Simulation summary

- substitutional C on Si sites at the (110) twin boundary of MnP-type NiSi, substitutional at a Si site 1.9 Å from the GB plane, one solute per 0.68 nm²: DFT (r2SCAN) (remark: not checked against measurements) segregation energy from a substitutional site in bulk NiSi (negative if bound) -0.13 eV